1. the gas-phase reaction MoOCl → MoO + Cl: a collision-limit estimate on PBE0-D3(BJ) with Lindemann falloff (remark: not checked against measurements) log k upper limit (base 10, k in s⁻¹) at 300 °C and 100 Pa N2 -31.7
2. gas-phase reaction Al(hfac)I2 → Al(hfac)I + I, hfac: hexafluoroacetylacetonate: a collision-limit estimate on ωB97M(2)//PBE0-D3(BJ) with Lindemann falloff (remark: not checked against measurements) log k upper limit (base 10, k in s⁻¹) at 300 °C and 100 Pa N2 -9.3
3. gas-phase reaction SiI3N(C(CH3)(NCH(CH3)2))(CH(CH3)2) → SiI2N(C(CH3)(NCH(CH3)2))(CH(CH3)2) + I: a collision-limit estimate on ωB97M(2)//PBE0-D3(BJ) with Lindemann falloff (remark: not checked against measurements) log k upper limit (base 10, k in s⁻¹) at 300 °C and 100 Pa N2 -6.2
4. the gas-phase reaction Nb((CH3)3CN)(N(CH3)2)3 → Nb(N(CH3)2)3 + (CH3)3CN: a collision-limit estimate on ωB97M-V//PBE0-D3(BJ) with Lindemann falloff (remark: not checked against measurements; unsure, as CCSD(T) disagrees; a species has a lower, rearranged form) log k upper limit (base 10, k in s⁻¹) at 300 °C and 100 Pa N2 -28.4